Calculated properties

## Cr [Im-3m, cubic]
PBE results
B_0: 260 GPa
experiment: bulk modulus = 161.87 GPa (cubic, 298 K)

## scandium gallium oxide ScGaO₃ [Pm-3m, cubic]
optB88-vdW results
B_0: 192 GPa

## Pb2SnTiO6 [Amm2]
SevenNet-0 (machine-learned potential) results
B_0: 103 GPa

## Fe [Fm-3m, cubic]
r2SCAN results
remark: doubtful
B_0: 315 GPa
experiment: Fe (Im-3m): bulk modulus = 165 GPa

## ordered InP₀.₂₅Sb₀.₇₅ [P-4m2, tetragonal]
PBEsol results
B_0: 47 GPa

## GdAuSn [F-43m], on the lattice of ScAuSn
PBEsol results
B_0: 151 GPa

## Ga₂AsBi [P-4m2, tetragonal], on the lattice of Ga2AsSb
PET-OMat-S (machine-learned potential) results
B_0: 59 GPa

## Cd3ZnS4 [P-43m], on the lattice of Cd3ZnSe4
CHGNet 0.3.0 (machine-learned potential) results
B_0: 36 GPa

## PbSi5C2Ge4 [Pm]
GFN1-xTB (tight binding) results
B_0: 46 GPa

## titanium niobium carbide TiNbC₂ [P4/mmm, tetragonal]
SevenNet-0 (machine-learned potential) results
B_0: 280 GPa

## potassium thallium iodide KTlI₂ [P-3m1, trigonal]
SevenNet-l3i5 (machine-learned potential) results
B_0: 13 GPa

## rock-salt SrO [Fm-3m, cubic]
PBE results
B_0: 84 GPa
experiment: bulk modulus = 88 GPa (ultrasonics)

## MnFe2Co [Pmmm]
MEAM (force field) results
B_0: 186 GPa

## GaAs [P63mc], on the lattice of InAs
PBEsol results
B_0: 20 GPa
experiment: unstrained GaAs (cubic, F-43m): bulk modulus = 75 GPa

## alpha-CsSnI3 [Pm-3m]
PBEsol results
B_0: 18 GPa

## indium gallium aluminum antimonide InGa₂Al₂Sb₅ [R3m, rhombohedral]
PET-OMat-S (machine-learned potential) results
B_0: 43 GPa

## Pd [Fd-3m]
r2SCAN results
B_0: 164 GPa
experiment: Pd (fcc, Fm-3m): bulk modulus = 181 GPa (298 K)

## Au [Fm-3m]
PBE results
B_0: 140 GPa
experiment: bulk modulus = 173 GPa (fcc)

## indium gallium phosphide In₂GaP₃ [I-4m2, tetragonal]
PBEsol results
B_0: 72 GPa

## ordered W₀.₆Mo₀.₄Si₂ [C2/m, monoclinic]
SevenNet-0 (machine-learned potential) results
B_0: 215 GPa

## cobalt platinum silicide Co₃PtSi₄ [R3, rhombohedral]
GFN1-xTB (tight binding) results
B_0: 146 GPa

## Co [Fm-3m]
PBE results
B_0: 216 GPa
experiment: bulk modulus = 187 GPa (fcc)

## SiSn [P3m1]
PBEsol results
B_0: 62 GPa

## chalcopyrite CdSnP₂ [I-42d, tetragonal]
LDA results
B_0: 68 GPa

## titanium ruthenium iridium oxide TiRuIr₂O₈ [Cmm2, orthorhombic]
SevenNet-0 (machine-learned potential) results
B_0: 237 GPa

## PbGe₂SiO₈ [Cmm2, orthorhombic]
PBEsol results
B_0: 212 GPa

## barium zirconium tin oxide Ba₂ZrSnO₆ [Fm-3m, cubic]
rigid-ion Morse (force field) results
B_0: 166 GPa

## gallium sulfide GaS [P6₃/mmc, hexagonal]
vdW-DF-cx results
B_0: 71 GPa

## Cu2TiWO6 [R-3]
PET-MAD-S 1.6 (machine-learned potential) results
B_0: 213 GPa

## BeSnAs2 [R3m]
PET-MAD-S 1.6 (machine-learned potential) results
B_0: 62 GPa

## intermetallic CoCu₂Al [R3m, rhombohedral]
EAM (force field) results
B_0: 88 GPa

## NaCl-type TlI
rSCAN results
B_0: 16 GPa
experiment: TlI (Cmcm): bulk modulus = 17.1 GPa